DFT results

r2SCAN run on LaCoIn (C2/m) finished: mean Bader atomic volume of lanthanum = 23.8 Å^3, mean Bader atomic volume of cobalt = 17.5 Å^3, mean Bader atomic volume of indium = 26.5 Å^3